crystal, case, method, remark, log10 of the backward rate constant in site⁻¹ s⁻¹ at 300 °C and unit coverages
surface reaction SiH3Cl_ad → SiH2Cl_ad + H_ad on Si-terminated NbSi2(10-12) in the presence of 16.3 coadsorbed F per nm², 1.53 nm² cell, harmonic transition-state theory on rev-vdW-DF2, "this method missed its lab check on clean surfaces' barriers; the surface itself rearranges; an adsorbed state may be short-lived; the layer rearranges into a higher form than its reference, and a lower one may exist; the layer has a lower arrangement that the search missed; the layer rearranges into a lower form than its reference; may include a further rebuilding of the surface; only an estimate, as no saddle converged; may be too fast, as any rise to the separated fragments isn't counted", 9.7